Calculated properties

B4SbP3 [P-43m] / PET-OMAD-S+D3(BJ) (machine-learned potential) / energy of mixing from BSb and BP in the F-43m structure: 97.07 meV/atom
B2SbP [P-4m2] / PBE / energy of mixing from BSb and BP in the F-43m structure: 142.4 meV/atom